Computed values

## Au5Ag4Cu2 (No. 55)
r²SCAN results
enthalpy of formation: -0.05 eV atom⁻¹

## Sc2RhZn3 (R-3m)
r²SCAN results
enthalpy of formation: -0.56 eV atom⁻¹

## RbNiPaTe4 (P21/m)
r²SCAN+rVV10 results
enthalpy of formation: -0.81 eV atom⁻¹

## Pb2Cd2K3Rb (No. 6)
r²SCAN results
enthalpy of formation: -0.27 eV atom⁻¹

## C10H10N2O7S2Zn2 (No. 15)
r²SCAN+rVV10 results
enthalpy of formation: -0.53 eV atom⁻¹

## SnRh2La (No. 59)
r²SCAN results
enthalpy of formation: -0.75 eV atom⁻¹

## NpPa3Na4N8 (No. 166)
r²SCAN results
enthalpy of formation: -1.35 eV atom⁻¹

## In6Pd4La (No. 121)
r²SCAN results
enthalpy of formation: -0.63 eV atom⁻¹

## Ga4Au2Na (No. 62)
r²SCAN results
enthalpy of formation: -0.28 eV atom⁻¹

## AlNiNb (No. 107)
r²SCAN results
enthalpy of formation: -0.45 eV atom⁻¹

## Ti5AuGa2 (I4/mcm)
r²SCAN results
enthalpy of formation: -0.41 eV atom⁻¹

## PrZn3As3 (P63/mmc)
r²SCAN results
enthalpy of formation: -0.68 eV atom⁻¹

## Au5Cr (No. 12)
r²SCAN results
enthalpy of formation: -0.05 eV atom⁻¹

## ZrBaAs2 (No. 160)
r²SCAN+rVV10 results
enthalpy of formation: -1.29 eV atom⁻¹

## MnZnF4 (No. 9)
r²SCAN+U results
enthalpy of formation: -2.73 eV atom⁻¹

## bct Sn (I4/mmm)
r²SCAN results
enthalpy of formation: 0.23 eV atom⁻¹
measured: formation enthalpy -0.5 kcal/mol (II)

## Sr3SnAs4 (Pnma)
r²SCAN+rVV10 results
enthalpy of formation: -0.99 eV atom⁻¹

## Y2Rh4Ga3Ge (P-4m2)
r²SCAN results
enthalpy of formation: -0.87 eV atom⁻¹

## BiCrO4 (P21/c)
r²SCAN+U+rVV10 results
enthalpy of formation: -1.63 eV atom⁻¹

## Fe3CrHf2 (No. 166)
r²SCAN results
enthalpy of formation: -0.10 eV atom⁻¹

## PuRbTe2 (No. 194)
r²SCAN+rVV10 results
enthalpy of formation: -1.45 eV atom⁻¹

## FeMn (No. 12)
r²SCAN results
enthalpy of formation: 0.16 eV atom⁻¹

## Bi2LuLiK2 (No. 72)
r²SCAN+rVV10 results
enthalpy of formation: -0.72 eV atom⁻¹

## InSrF5 (No. 15)
r²SCAN results
enthalpy of formation: -3.45 eV atom⁻¹